At the DD-PBE0 on HSE06 geometries level, the (Ta_Hf + H_i) complex in ferroelectric orthorhombic HfO2 (charge -3, spin 1/2, about C1 symmetry, nucleus: O with 3 Hf at 2.04 to 2.61 Å and 1 Ta at 2.11 Å, 2.11 Å from the atom with the most spin) (remark: the electron may be partly the host's own) shows a ¹⁷O isotropic hyperfine coupling constant of -0.35 MHz, an anisotropic ¹⁷O hyperfine coupling constant b (A∥ = a + 2b) of -4.75 MHz and a spin-up minus spin-down electron count in the atom's Voronoi cell of 0.041 electrons.
At the r2SCAN+rVV10//rev-vdW-DF2 level, the reaction CH3OH* → CH2OH* + H* on Ru(0001) precovered with 5.9 CO per nm² (1.02 nm² cell) (remark: not checked against measurements) shows a reaction energy with each species adsorbed separately of -0.17 eV.
According to r2SCAN+rVV10//rev-vdW-DF2, an adlayer of IrCp on Ir(100) (supercell area of 1.19 nm²) (remark: not checked against measurements; a forced packing, past saturation) has an average formation energy per adsorbate at a coverage of 5.0 nm⁻², relative to bulk Ir and gas-phase CH4 and H2 of 6.26 eV.
At the rev-vdW-DF2 level, Fe3(CO)9S2(s) (2 formula units per primitive cell of the P-1 molecular crystal) (remark: this method missed its lab check on differences between like compounds; melting and decomposition are ignored; this method overstates metal-organics' vapor pressures, on average over tenfold; a very soft mode may overstate the entropy and pressure; this functional's sublimation energies depend on the pseudopotentials) shows a log10 of the vapor pressure in Pa at 0 °C of -1.4, a log10 of the vapor pressure in Pa at 25 °C of 0.3, a log10 of the vapor pressure in Pa at 50 °C of 1.7, a log10 of the vapor pressure in Pa at 100 °C of 3.9 and a sublimation temperature T_sub at a vapour pressure of 1 mmHg of 332 K.
At the PBEsol on HSE06 geometries level, N on O's site next to N on O's site in rutile GeO2 [P42/mnm] (charge +1, spin 1/2, about C1 symmetry, nucleus: Ge with 5 O at 1.84 to 1.93 Å and 1 N at 1.93 Å, 1.93 Å from the atom with the most spin) (remark: this charge is never the stable one; the isotropic part lacks core polarization) shows an isotropic component of the germanium-73 hyperfine tensor of 14.1 MHz and an anisotropic ⁷³Ge hyperfine coupling constant b (A∥ = a + 2b) of 0.29 MHz.
According to r2SCAN with semicore states, an O atom (bonded to 2 In, 1 Ga and 1 Zn at 1.90 to 2.19 Å) in amorphous In-Ga-Zn-O (In:Ga:Zn = 2:1:2) (no defects, quench #6) (remark: such values missed their lab check; a learned potential made the glass) has an electric quadrupole coupling constant C_Q of the O-17 nucleus of -1.26 MHz.
According to r2SCAN + transition-state theory, interstitial O in amorphous In-Ga oxide (In:Ga = 3:1) (mean over sites) (remark: a learned potential made the glass; not checked against measurements; it may sooner change its charge at most sites; a lower hop is often missed) has a log10 Γ for the lowest-barrier hop of the O–O bond onto a different pair of O, Γ in s⁻¹, q = 0, 100 °C of -0.4, a log10 Γ for the lowest-barrier hop of the O–O bond onto a different pair of O, Γ in s⁻¹, q = 0, 250 °C of 3.6 and a log10 Γ for the lowest-barrier hop of the O–O bond onto a different pair of O, Γ in s⁻¹, q = 0, 400 °C of 5.8.
According to LAK on r2SCAN geometries, a Ga atom (bonded to 4 O at 1.81 to 1.86 Å) in amorphous In-Ga-O with In:Ga = 1:1 (no defects, quench #6) (remark: such values missed their lab check; a learned potential made the glass) has a C_Q(⁷¹Ga) of 15.2 MHz.
According to HISS, the (Si_Ge + H_i) complex in Ge-I (μ_tot(q = +1) = 0 μB, μ_tot(q = 0) = 1 μB) (remark: one charge is never the lowest (negative U); this method missed its lab check) has a (0/+) level relative to the valence band maximum of 0.86 eV and a (0/+) level's depth below the conduction band minimum of 0.20 eV.
According to ωB97M-V/SMD//B3LYP-D4 with no outer waters, aqueous [GeCl(OH)2]⁻ (trigonal pyramidal, singlet) has a HOMO energy of -8.310 eV, an E_LUMO (possibly a diffuse state) of 1.122 eV, a continuum solvation free energy ΔG_solv of -246.7 kJ/mol and an electric dipole moment μ (centre-of-mass origin) of 3.71 D.
At the LAK on r2SCAN geometries level, a Zn atom (bonded to 4 O; 2.37 Å from the defect) at interstitial H (charge +1; as a hydroxyl; nearest metals Zn at 2.2 Å, Zn at 2.4 Å, Zn at 2.4 Å, Zn at 2.7 Å and In at 2.7 Å) in amorphous In-Zn-O with In:Zn = 1:5 (remark: such values missed their lab check; a learned potential made the glass; includes a lasting rearrangement of the glass) shows a ⁶⁷Zn C_Q of 16.4 MHz.
At the dielectric-dependent r2SCAN hybrid on r2SCAN geometries level, the In vacancy at the In-core 90° Shockley partial in InP [F-43m, no. 216] (Burgers vector 1/6⟨112⟩, line along ⟨110⟩, glide plane (111), core structure: glide set, with the double-period reconstruction, one defect per 16.7 Å of line) (remark: the same calculation in r2SCAN missed its lab check in Si; includes the potential of a charged line, which depends on the cell; a neighbour fills the vacancy at the core or in the bulk) shows a defect–dislocation interaction energy at defect charge q = +1, with attraction counted as positive of 2.35 eV.
At the binary-encounter-Bethe (BEB) theory on Hartree-Fock orbitals with an ωB97M-V threshold level, gaseous TaF5(CO) (name: carbonylpentafluorotantalum) (remark: not checked against measurements; its ionization threshold is unsure) shows a total cross section for ionization by electron impact at 15 eV of 0.0166 Å² and a total cross section for ionization by electron impact at 20 eV of 0.517 Å².
According to r2SCAN+rVV10, the band of the bend of OH bonded to Si (mixed with the motion of the slab's own bonds; the lower in wavenumber of 2 such; one mode per cell) at the reacting site before the step O-H* + SiH2I2 → O-SiH2I* + HI on amorphous SiO2 surface with 4.1 OH groups per nm² (1.5 nm² surface cell) (remark: such values missed their lab check in r2SCAN+rVV10; one small patch, and a learned potential made the glass; less sure, as it couples to atoms that were held) has a wave number (harmonic) of 830 cm⁻¹.
At the optB88-vdW//rev-vdW-DF2 level, MoCl adsorbed on Si-terminated Mo3Si(110) precovered with 5.9 O per nm² (supercell area of 1.35 nm²) (remark: the same calculation in rev-vdW-DF2 missed its lab check on clean surfaces) shows a ΔE_f (vs. Mo(s), HCl(g), H2(g)) of -1.03 eV and an adsorption energy relative to that on the clean surface (positive = destabilized) of -0.18 eV.
At the LAK ΔSCF on r2SCAN geometries level, a Ta atom (bonded to 6 O at 1.87 to 2.18 Å; bonded to the added O; 3.2 Å into the amorphous Ta2O5 from the electrode's outer plane) at interstitial O (1.8 Å into the amorphous Ta2O5 from the electrode's outer plane) in a stack of TiN(001)/a-Ta2O5/TiN(001) stack with 5.2 extra O atoms per nm² (remark: atoms' shifts narrowly missed their lab check; one small model of the interface; includes a wider rearrangement of the stack; without the defect, a final state screened by an electron from the metal, up to 1 eV under the poorly screened one; a final state screened by an electron from the metal, up to 1 eV under the poorly screened one) shows a Ta 4f core-level shift relative to the same atom in the defect-free structure of 0.00 eV.
According to DFT (r2SCAN), a Zn atom (bonded to 5 O; 3.08 Å from the defect) at an O vacancy with one H 2.3 Å away (charge +1; as H on metal; the missing O was bonded to 1 In, 1 Ga and 2 Zn; the metals nearest to the vacant site are Ga at 2.0 Å, Zn at 2.2 Å, Zn at 2.4 Å, In at 3.0 Å and Ga at 3.1 Å) in amorphous-phase InGaZnO4 (remark: not checked against measurements; a learned potential made the glass; without the cell's charged background, about 0.2 eV higher per unit of positive charge; with the core hole its sign may differ) has an initial-state chemical shift of the Zn 1s binding energy from its mean in the defect-free film of 0.18 eV and a ΔE_B(Zn 1s, initial state) with respect to the same site in the defect-free cell of 0.02 eV.
According to optB88-vdW on rev-vdW-DF2 geometries, an ordered monolayer of the amine C12H27N (R-NH2 → RNH2*, R = dodecyl) on bare Ta(110) (4.35 molecules per nm², 1 per cell) (remark: not checked against measurements) has a reaction energy per molecule relative to the uncoated surface and gas-phase molecules (negative = favorable) of -2.29 eV.
According to DFT (PBEsol), the Zn-doped Σ7 (321)[-111] symmetric tilt grain boundary of fcc Cu (1.05 at/nm² of solute) (remark: the same calculation in r2SCAN missed its lab check) has a solute segregation energy from its most stable site in bulk Cu to the most favourable segregation site (negative for exothermic segregation) of -0.15 eV.
At the PBEsol on rescaled r2SCAN geometries level, the Cu-H pair (Cu on Mo's site and interstitial H) in Mo [Im-3m] (108-site supercell, 3.60 Å apart, sharing 1 host neighbour, H beside 4 Mo) (remark: not checked against measurements) shows a binding energy of the complex (positive if association is favoured) of 0.054 eV.
According to RPBE, Sn4 cluster adsorbed on clean RuAl(110) (most stable cluster geometry obtained, surface reaction not included) (remark: the same calculation in r2SCAN+rVV10 missed its lab check) has a −E_form per atom of the adsorbed cluster, relative to isolated adatoms (positive = stable) of -0.04 eV, an energy to remove one atom from the cluster as an isolated adatom of 0.06 eV, an average binding energy per atom of the supported cluster, free-atom reference (positive = bound) of 3.77 eV and a fragmentation energy into adsorbed clusters of 2 and 2 atoms of 0.04 eV.
At the hybrid DFT (HSE06) level, a Co_Si center in N2OSi2 [Cmc2_1, no. 36] (charge +1, spin 3, about C1 symmetry, nucleus: N with 2 Si at 1.75 to 1.76 Å and 1 Co at 1.91 Å, 1.91 Å from the atom with the most spin) shows a ¹⁴N A-tensor eigenvalue of smallest magnitude of 4.13 MHz, an intermediate-magnitude principal value of the ¹⁴N hyperfine tensor of 8.19 MHz, an A(¹⁴N) principal value (largest in magnitude) of 20.2 MHz and a core polarisation term of the ¹⁴N isotropic HFCC of -6.44 MHz.
According to r2SCAN on r2SCAN+rVV10 geometries, an O atom (bonded to C; O-C 1.15 Å; one of 2 alike) of intact adsorbed Mo(CO)6 on pristine C54 TiSi2(001) (adsorbed at a surface density of 0.64 × 10¹⁴ per cm²) (remark: the thin slab distorts; the surface is metastable, as it has a lower form; at best metastable, as a reacted form is lower; a charge-transfer final state, so the main line may lie higher) has a final-state Bader charge of O, including the core-hole charge of -0.73 e and a Bader electrons gained by the adsorbate upon core-hole creation (overestimates the charge transfer) of 0.76.
According to r2SCAN on r2SCAN+rVV10 geometries, a C atom (in a molecule with no bond to the surface; bonded to 2 H, O and C; one of 4 alike) of intact adsorbed Si(OEt)4 on β-Si3N4(0001) (6.0 NH2/nm², 6.0 NH/nm²) (adsorbed at a surface density of 0.67 × 10¹⁴ per cm²) has a ground-state q_Bader(C) of 0.48 e, a final-state Bader charge of C, including the core-hole charge of -0.57 e, a Bader electrons gained by the adsorbate upon core-hole creation (overestimates the charge transfer) of 0.06 and an initial-state ΔBE(C 1s) range across like atoms (max − min) of 0.21 eV.
At the rev-vdW-DF2 level, a cluster of 2 Ru atoms on the bare monoclinic WO3(001) surface (no chemical reaction with the support) (remark: the same calculation in r2SCAN+rVV10 missed its lab check; an atom lies within the surface; may include a change of the surface itself) shows an energy change on going from the flat-lying to the heaped or upright form of 0.98 eV.
At the LAK on r2SCAN geometries level, a Ga atom (bonded to 5 O; to 6 O without the defect; 3.31 Å from the defect) at an O vacancy with one H 2.1 Å away (charge -1; as H on metal; the missing O was bonded to 3 Ga; the metals nearest to the vacant site are Ga at 1.5 Å, Ga at 1.6 Å, Ga at 2.1 Å, Ga at 3.2 Å and Zn at 3.3 Å) in amorphous Ga-Zn-O with Ga:Zn = 5:1 (remark: such values missed their lab check; a learned potential made the glass; metals trap two of the electrons) shows a C_Q(⁷¹Ga) of 26.9 MHz.
According to PBE0-D3(BJ)//ωB97X-D3(BJ) (ωB97X-V for some structures), an intermediate in the gas-phase exchange of ligands between Co(CH2CHCH2)(CO)3 and TiCl4 to give CoCl(CO)3 and Ti(CH2CHCH2)Cl3 (singlet, with both the reactant and the product bonds) (remark: not checked against measurements) has a relative enthalpy at 298 K (vs. separated reactants) of 38.0 kJ/mol.
According to PBEsol on r2SCAN+rVV10 geometries, substitutional Cr_Hf defect at the (010) 180° domain wall of Pca2_1 Hf0.5Zr0.5O2 (Pbca-like wall with tetragonal mode reversed and polar layers in registry, layered cation order along c, q = -1, defect at (0, 0, 0) in the nonpolar parent cell, one defect per 53 Å² of wall, wall motion with O passing through the cation plane) (remark: not checked against measurements; uncorrected for its images' field, which can attract the wall) has an energy barrier for the DW to step through the point defect, easy direction of motion of 0.646 eV, an activation energy for the domain wall to step through the defect (harder direction) of 0.782 eV, an overall barrier to wall passage through the defect, lower-barrier direction of 0.872 eV and an overall activation energy for the domain wall to cross the defect, harder direction of 0.883 eV.
According to DFT (r2SCAN), ZnS in the layered hexagonal phase, with the layers constrained to be flat (no applied stress or strain) has a cell parameter a of 3.945 angstrom and a unit-cell dimension along the c axis of 5.898 angstrom.
According to transition-state theory with Eckart tunneling on ωB97M-V//ωB97X-D3(BJ), the ligand-exchange pathway from SiH(CH3)3 + SiCl(CH3)3 to SiHCl(CH3)2 + Si(CH3)4 in the gas phase (remark: not checked against measurements) has a common logarithm of the high-pressure limiting rate coefficient in cm³ molecule⁻¹ s⁻¹ at 100 °C of -46.7, a common logarithm of the high-pressure limiting rate coefficient in cm³ molecule⁻¹ s⁻¹ at 200 °C of -40.1, a common logarithm of the high-pressure limiting rate coefficient in cm³ molecule⁻¹ s⁻¹ at 300 °C of -35.7 and a common logarithm of the high-pressure limiting rate coefficient in cm³ molecule⁻¹ s⁻¹ at 400 °C of -32.7.
According to r2SCAN ΔSCF on HSE06 geometries, an O atom (bonded to 3 Al at 1.77 to 1.97 Å; 4.0 Å into the amorphous Al2O3 from the interface) in a stack of amorphous InGaZnO4 capped with amorphous Al2O3 (remark: atoms' shifts narrowly missed their lab check; one small model of the interface) has a ΔBE(O 1s) vs. the amorphous Al2O3 interior mean of 0.54 eV.
According to r2SCAN with semicore states, an In atom (bonded to 6 O at 2.08 to 2.53 Å) in amorphous In-Zn-O with In:Zn = 5:1 (no defects, quench #6) (remark: such values missed their lab check, which had only other elements; a learned potential made the glass) has a ¹¹⁵In quadrupole coupling C_Q (eQV_zz/h) of 359 MHz.